First-principles data

Calculations on Cs₃Bi₂PuS₆ (space group #12) with hybrid DFT (HSE06) yield a calculated band gap of 2.39 eV.

Calculations on Rb₂CrU₂Se₆ (space group #12) with hybrid DFT (HSE06) yield a calculated band gap of 0.39 eV.